Simulation summary

* monoclinic HfO2 in P21/c, no. 14, Lu–vacancy defect pair (LuHf–VO), in its lowest form at each charge: r²SCAN (remark: not checked against measurements) algebraically smallest eigenvalue of P_ij, the elastic dipole tensor, in the +1 charge state with E_F at the valence-band edge (positive if the crystal expands) 2.2 eV, elastic dipole P_mid (intermediate eigenvalue, positive for outward expansion of the crystal), charge +1, E_F = VBM 5.2 eV, maximum principal elastic dipole, charge +1, E_F − E_VBM = 0 (positive for expansion) 6.5 eV